Calculated properties

Crystal  Space group  Case  Theory  Remark  Static ε_r
monoclinic Mg₂Si₂PSbAs₂  C2, no. 5  -1.5% biaxial strain in the (001) plane  r2SCAN meta-GGA  doubtful  11.4
monoclinic RbClF₂  C2/m, no. 12  -  DFT (PBEsol)  -  5.9
Zr2Ta3Nb3O12  P1  -  DFT (PBEsol)  doubtful  14.9
Sr6SnO8  Fm-3m  -  DFT (PBEsol)  -  13.2
CsNa2LaCl6  R3  -  r2SCAN+D3(BJ)-ATM  -  6.0
tetragonal Na₂ZnSnS₄  I4̄2m, no. 121  -  DFT (PBEsol)  -  7.5
BaAl2O4  Ama2  -  DFT (PBEsol)  -  10.8
K2NaTlI4  P2/m  -  DFT (PBEsol)  -  8.1
rhombohedral BaAlGaB₂O₇  R3, no. 146  +2.4% uniaxial strain along [11-20]  r2SCAN meta-GGA  -  6.4
rhombohedral Sc₂YAl₂N₅  R3̄m, no. 166  -  DFT (PBEsol)  -  37.1
trigonal NaInRuH₆  P312, no. 149  -  r2SCAN meta-GGA  -  12.3
tetragonal B₂PAs  I4̄2d, no. 122  -4.5% uniaxial strain along [110]  DFT (PBEsol)  doubtful  9.9
Cs3KPt2H4  P-4m2  on the lattice of KRb3Pt2H4  r2SCAN meta-GGA  -  7.1
Ga5AlN6  Cmmm  -1% biaxial strain in the (001) plane  DFT (PBEsol)  -  45.2
Ga4Al2P3As3  P-4m2  +1.5% uniaxial strain along [100]  DFT (PBEsol)  doubtful  13.1
tetragonal InPO₄  I4₁/amd, no. 141  -  DFT (PBEsol)  -  10.1
Sr2ZrTiO6  C2/m  -  r2SCAN meta-GGA  -  74.3
hexagonal NaICl₂  P6₃/mmc, no. 194  -  DFT (PBEsol)  -  7.1
tetragonal NaCuC₂  P4/mmm, no. 123  +2% biaxial strain in the (110) plane  r2SCAN+D4  doubtful  6.3
tetragonal Rb₂NaInF₆  I4/m, no. 87  +3.6% biaxial strain in the (110) plane, other dimensions held  DFT (PBEsol)  doubtful: the cell may not be fully relaxed  12.9
triclinic OsSi₄As₄  P1, no. 1  on the lattice of OsSi4P4  r2SCAN meta-GGA  -  16.6
cubic MgTiIrGa  F4̄3m, no. 216  -  DFT (PBEsol)  doubtful  37.2
monoclinic RbKAuAs  P2₁/m, no. 11  -1.5% biaxial strain in the (010) plane  DFT (PBEsol)  doubtful  12.8
Cu2Al2Se3S  Pm  -  r2SCAN meta-GGA  -  5.8